At the DFT-r2SCAN level, a Zn atom (bonded to 4 O; 3.52 Å from the defect) at an O vacancy holding two H (charge +2; as one H on metal and a hydroxyl; the missing O was bonded to 4 Zn; nearest metals Zn at 1.9 Å, Zn at 2.0 Å, Zn at 2.2 Å, Zn at 2.4 Å and Zn at 2.7 Å) in In-Zn-O in the amorphous phase (In:Zn at. ratio 1:5) (remark: not checked against measurements; a learned potential made the glass; without the cell's charged background, about 0.2 eV higher per unit of positive charge; with the core hole its sign may differ) shows an initial-state Zn 1s binding energy relative to the average for zinc in the defect-free film of 0.16 eV and a Zn 1s BE shift (initial state only, same atom, defective minus pristine) of 0.20 eV. According to DFT-r2SCAN, a Zn atom (bonded to 4 O; 3.91 Å from the defect) at interstitial H (charge -1; as a hydroxyl; nearest metals Zn at 2.4 Å, Zn at 2.5 Å, Zn at 2.6 Å, Zn at 2.6 Å and Ga at 3.2 Å) in Ga-Zn-O in the amorphous phase (Ga:Zn at. ratio 1:2) (remark: not checked against measurements; a learned potential made the glass; metals trap two of the electrons, and in HSE06 such forms are almost never as stable as charge +1; includes a lasting rearrangement of the glass; without the cell's charged background, about 0.2 eV higher per unit of positive charge; with the core hole its sign may differ) has an initial-state Zn 1s binding energy relative to the average for zinc in the defect-free film of 0.12 eV and a Zn 1s BE shift (initial state only, same atom, defective minus pristine) of -0.02 eV. According to DFT-r2SCAN, a Zn atom (bonded to 4 O; 2.50 Å from the defect) at interstitial H (charge -1; as a hydroxyl; nearest metals Zn at 2.5 Å, Zn at 2.5 Å, In at 2.7 Å, In at 2.9 Å and Zn at 3.0 Å) in In-Zn-O in the amorphous phase (In:Zn at. ratio 1:2) (remark: not checked against measurements; a learned potential made the glass; it may ionize in a larger cell; metals trap two of the electrons, and in HSE06 such forms are almost never as stable as charge +1; includes a lasting rearrangement of the glass; without the cell's charged background, about 0.2 eV higher per unit of positive charge; with the core hole its sign may differ) has an initial-state Zn 1s binding energy relative to the average for zinc in the defect-free film of -0.16 eV and a Zn 1s BE shift (initial state only, same atom, defective minus pristine) of 0.07 eV. According to DFT-r2SCAN, a Zn atom (bonded to 4 O; to 5 O without the defect; 2.37 Å from the defect) at an O vacancy holding one H (charge -1; as H on metal; the missing O was bonded to 2 In and 2 Zn; nearest metals In at 1.7 Å, Zn at 1.9 Å, In at 2.1 Å, Zn at 2.4 Å and Ga at 3.4 Å) in InGaZnO4 (amorphous, quench rate = 3 K/ps) (remark: not checked against measurements; a learned potential made the glass; it may ionize in a larger cell; metals trap two of the electrons, and in HSE06 such forms are almost never as stable as charge +1; without the cell's charged background, about 0.2 eV higher per unit of positive charge; with the core hole its sign may differ) has an initial-state Zn 1s binding energy relative to the average for zinc in the defect-free film of 0.11 eV and a Zn 1s BE shift (initial state only, same atom, defective minus pristine) of 0.56 eV.